Crystal, Space group, Theory, Result
K3AsO3S, R3c, DFT (r2SCAN), number of 2p electrons per oxygen atom in filled states 5.1; occupied O 2p band center relative to the valence band maximum -1.73 eV; number of 3p electrons per sulfur atom in filled states 4.9; occupied S 3p band center relative to the valence band maximum -0.64 eV
C₄H₈Cl₂GeO₂, C2/c, r2SCAN+rVV10, number of 2p electrons per carbon atom in filled states 2.7; occupied C 2p band center relative to the valence band maximum -5.57 eV; number of 2p electrons per oxygen atom in filled states 4.5; occupied O 2p band center relative to the valence band maximum -4.58 eV; number of 3p electrons per chlorine atom in filled states 5.4; occupied Cl 3p band center relative to the valence band maximum -2.02 eV
Ba-Mg-Pt-In compound Ba₂MgPt₂In₃, Cm, DFT (r2SCAN), number of 5p electrons per indium atom in filled states 2.5; centre of gravity of the occupied In 5p states with respect to the Fermi energy -2.49 eV
Ti₂Fe₂CoRhAl₂, P-4m2, DFT (r2SCAN), number of 3d electrons per titanium atom in filled states 2.9; occupied Ti 3d band center relative to the valence band maximum -2.47 eV; number of 3d electrons per iron atom in filled states 7.1; occupied Fe 3d band center relative to the valence band maximum -1.54 eV; number of 3d electrons per cobalt atom in filled states 7.9; occupied Co 3d band center relative to the valence band maximum -2.16 eV
Y2Au2Al3, C2/m, DFT (r2SCAN), number of 4d electrons per yttrium atom in filled states 2.1; centre of gravity of the occupied Y 4d states with respect to the Fermi energy -2.23 eV; number of 5d electrons per gold atom in filled states 9.5; centre of gravity of the occupied Au 5d states with respect to the Fermi energy -5.56 eV; number of 3p electrons per aluminum atom in filled states 2.4; centre of gravity of the occupied Al 3p states with respect to the Fermi energy -3.11 eV
barium gallium germanide (Ba₃Ga₂Ge₃), Cmcm, DFT (r2SCAN), number of 4s electrons per germanium atom in filled states 1.5; centre of gravity of the occupied Ge 4s states with respect to the Fermi energy -8.11 eV; number of 4p electrons per germanium atom in filled states 3.4; centre of gravity of the occupied Ge 4p states with respect to the Fermi energy -2.21 eV
nickel platinum antimonide (NiPtSb), P2₁/m, DFT (r2SCAN), number of 5p electrons per antimony atom in filled states 3.4; centre of gravity of the occupied Sb 5p states with respect to the Fermi energy -5.10 eV
H₂S, I4₁/acd, r2SCAN+rVV10, number of 1s electrons per hydrogen atom in filled states 0.6; occupied H 1s band center relative to the valence band maximum -5.03 eV; number of 3p electrons per sulfur atom in filled states 4.5; occupied S 3p band center relative to the valence band maximum -2.56 eV
Tl₂ReBr₄Cl₂, C2/m, r2SCAN+rVV10, number of 6s electrons per thallium atom in filled states 2.0; occupied Tl 6s band center relative to the valence band maximum -3.85 eV; number of 6p electrons per thallium atom in filled states 0.8; number of 5d electrons per rhenium atom in filled states 5.1; occupied Re 5d band center relative to the valence band maximum -2.90 eV; number of 4p electrons per bromine atom in filled states 5.3
Sr2Zn3In5, Ibam, DFT (r2SCAN), number of 3d electrons per zinc atom in filled states 10; centre of gravity of the occupied Zn 3d states with respect to the Fermi energy -7.52 eV; number of 5s electrons per indium atom in filled states 1.3; centre of gravity of the occupied In 5s states with respect to the Fermi energy -5.63 eV; number of 5p electrons per indium atom in filled states 2.8; centre of gravity of the occupied In 5p states with respect to the Fermi energy -2.62 eV
C₁₅H₁₂N₄S, P-1, r2SCAN+rVV10, number of 2p electrons per carbon atom in filled states 2.7; occupied C 2p band center relative to the valence band maximum -5.56 eV; number of 1s electrons per hydrogen atom in filled states 0.7; occupied H 1s band center relative to the valence band maximum -6.32 eV; number of 2p electrons per nitrogen atom in filled states 3.3; occupied N 2p band center relative to the valence band maximum -4.87 eV
Co-Ni-Ga compound CoNi₁₂Ga₃, P4/mmm, DFT (r2SCAN), number of 3d electrons per cobalt atom in filled states 7.7; centre of gravity of the occupied Co 3d states with respect to the Fermi energy -3.01 eV; number of 3d electrons per nickel atom in filled states 8.8; centre of gravity of the occupied Ni 3d states with respect to the Fermi energy -2.13 eV; number of 4s electrons per gallium atom in filled states 1.3; centre of gravity of the occupied Ga 4s states with respect to the Fermi energy -7.52 eV
cesium sodium hydride (CsNaH₂), P4/nmm, DFT (r2SCAN), number of 5p electrons per cesium atom in filled states 6.0; occupied Cs 5p band center relative to the valence band maximum -8.39 eV; number of 1s electrons per hydrogen atom in filled states 1.6; occupied H 1s band center relative to the valence band maximum -0.92 eV
C16H20CuMo6N6O22, P-1, r2SCAN+rVV10, number of 3d electrons per copper atom in filled states 9.2; occupied Cu 3d band center relative to the valence band maximum -2.38 eV; number of 4d electrons per molybdenum atom in filled states 3.4; occupied Mo 4d band center relative to the valence band maximum -4.94 eV; number of 2p electrons per carbon atom in filled states 2.6; occupied C 2p band center relative to the valence band maximum -5.23 eV
PbMnO(BO₃), Pnma, r2SCAN+U, number of 2p electrons per boron atom in filled states 1.0; occupied B 2p band center relative to the valence band maximum -5.79 eV; number of 2p electrons per oxygen atom in filled states 5.0; occupied O 2p band center relative to the valence band maximum -4.31 eV
TmHBrCl, P6₃mc, r2SCAN+rVV10, number of 5d electrons per thulium atom in filled states 1.9; number of 1s electrons per hydrogen atom in filled states 1.2; occupied H 1s band center relative to the valence band maximum -2.37 eV; number of 4p electrons per bromine atom in filled states 5.3; occupied Br 4p band center relative to the valence band maximum -1.98 eV; number of 3p electrons per chlorine atom in filled states 5.4
As₂OS₂, P1, r2SCAN+rVV10, number of 4s electrons per arsenic atom in filled states 1.7; occupied As 4s band center relative to the valence band maximum -9.47 eV; number of 4p electrons per arsenic atom in filled states 2.1; occupied As 4p band center relative to the valence band maximum -3.98 eV; number of 2p electrons per oxygen atom in filled states 4.8; occupied O 2p band center relative to the valence band maximum -4.48 eV
palladium bismuth phosphide (Pd₃BiP), Pnma, DFT (r2SCAN), number of 4d electrons per palladium atom in filled states 9.2; centre of gravity of the occupied Pd 4d states with respect to the Fermi energy -3.27 eV; number of 6s electrons per bismuth atom in filled states 1.9; centre of gravity of the occupied Bi 6s states with respect to the Fermi energy -10.84 eV; number of 6p electrons per bismuth atom in filled states 3.0; centre of gravity of the occupied Bi 6p states with respect to the Fermi energy -3.48 eV
Mg-Ag-Au-Sn compound Mg₂AgAu₄Sn, R-3m, DFT (r2SCAN), number of 5p electrons per tin atom in filled states 3.3; centre of gravity of the occupied Sn 5p states with respect to the Fermi energy -4.01 eV
Sc-Mg-Au compound Sc₃MgAu₂, Pmc2₁, DFT (r2SCAN), number of 3d electrons per scandium atom in filled states 1.9; centre of gravity of the occupied Sc 3d states with respect to the Fermi energy -1.75 eV; number of 5d electrons per gold atom in filled states 9.5; centre of gravity of the occupied Au 5d states with respect to the Fermi energy -5.32 eV
yttrium chromium bromide (YCrBr₆), C2, r2SCAN+U+rVV10, number of 4d electrons per yttrium atom in filled states 1.7; number of 3d electrons per chromium atom in filled states 4.5; occupied Cr 3d band center relative to the valence band maximum -2.12 eV; number of 4p electrons per bromine atom in filled states 5.3; occupied Br 4p band center relative to the valence band maximum -1.64 eV
Ag2InGaS4, I-4, DFT (r2SCAN), number of 4d electrons per silver atom in filled states 9.8; occupied Ag 4d band center relative to the valence band maximum -2.88 eV; number of 5s electrons per indium atom in filled states 0.9; occupied In 5s band center relative to the valence band maximum -6.68 eV; number of 5p electrons per indium atom in filled states 1.5; number of 4s electrons per gallium atom in filled states 1.0
Ba₂Co₂As₂N, P-1, DFT (r2SCAN), number of 5p electrons per barium atom in filled states 6.0; centre of gravity of the occupied Ba 5p states with respect to the Fermi energy -13.60 eV; number of 3d electrons per cobalt atom in filled states 7.7; centre of gravity of the occupied Co 3d states with respect to the Fermi energy -2.51 eV; number of 4s electrons per arsenic atom in filled states 1.8; centre of gravity of the occupied As 4s states with respect to the Fermi energy -10.93 eV
V-Rh-Pt compound V₂RhPt₃, Pmm2, DFT (r2SCAN), number of 3d electrons per vanadium atom in filled states 3.8; centre of gravity of the occupied V 3d states with respect to the Fermi energy -2.01 eV; number of 4d electrons per rhodium atom in filled states 8.3; centre of gravity of the occupied Rh 4d states with respect to the Fermi energy -2.78 eV; number of 5d electrons per platinum atom in filled states 8.9; centre of gravity of the occupied Pt 5d states with respect to the Fermi energy -3.85 eV
francium molybdenum fluoride (Fr₂MoF₅), P4/mmm, r2SCAN+U, number of 4d electrons per molybdenum atom in filled states 3.9; occupied Mo 4d band center relative to the valence band maximum -2.59 eV; number of 2p electrons per fluorine atom in filled states 5.7; occupied F 2p band center relative to the valence band maximum -4.08 eV
tungsten aluminum germanide (WAlGe), Fdd2, DFT (r2SCAN), number of 4p electrons per germanium atom in filled states 2.8; centre of gravity of the occupied Ge 4p states with respect to the Fermi energy -4.46 eV
CaZrTaIr2, I-4m2, DFT (r2SCAN), number of 4d electrons per zirconium atom in filled states 3.2; centre of gravity of the occupied Zr 4d states with respect to the Fermi energy -2.62 eV; number of 5d electrons per tantalum atom in filled states 4.0; centre of gravity of the occupied Ta 5d states with respect to the Fermi energy -2.46 eV; number of 5d electrons per iridium atom in filled states 8.0; centre of gravity of the occupied Ir 5d states with respect to the Fermi energy -3.28 eV
Cs13Nb2In6As10, P-1, r2SCAN+rVV10, number of 4s electrons per arsenic atom in filled states 1.7; occupied As 4s band center relative to the valence band maximum -10.85 eV; number of 4p electrons per arsenic atom in filled states 4.0; occupied As 4p band center relative to the valence band maximum -2.66 eV
NbVCP, P-6m2, DFT (r2SCAN), number of 4d electrons per niobium atom in filled states 4.2; number of 3d electrons per vanadium atom in filled states 3.9; centre of gravity of the occupied V 3d states with respect to the Fermi energy -3.08 eV; number of 2p electrons per carbon atom in filled states 3.3; centre of gravity of the occupied C 2p states with respect to the Fermi energy -4.66 eV; number of 3p electrons per phosphorus atom in filled states 3.6
Y-Rh-Pt compound Y₂RhPt, Fm-3m, DFT (r2SCAN), number of 4d electrons per yttrium atom in filled states 2.0; centre of gravity of the occupied Y 4d states with respect to the Fermi energy -2.82 eV; number of 4d electrons per rhodium atom in filled states 8.5; centre of gravity of the occupied Rh 4d states with respect to the Fermi energy -2.26 eV; number of 5d electrons per platinum atom in filled states 9.0; centre of gravity of the occupied Pt 5d states with respect to the Fermi energy -3.67 eV
La-Pd-Cu-Zn compound La₂PdCu₃Zn₄, P-4m2, DFT (r2SCAN), number of 3d electrons per copper atom in filled states 9.8; centre of gravity of the occupied Cu 3d states with respect to the Fermi energy -3.12 eV; number of 3d electrons per zinc atom in filled states 10; centre of gravity of the occupied Zn 3d states with respect to the Fermi energy -7.36 eV
europium bismuth iron oxide (Eu₂BiFeO₇), Imma, r2SCAN+U, number of 6p electrons per bismuth atom in filled states 1.1; centre of gravity of the occupied Bi 6p states with respect to the Fermi energy -5.39 eV; number of 3d electrons per iron atom in filled states 5.6; centre of gravity of the occupied Fe 3d states with respect to the Fermi energy -6.38 eV; number of 2p electrons per oxygen atom in filled states 4.9; centre of gravity of the occupied O 2p states with respect to the Fermi energy -3.27 eV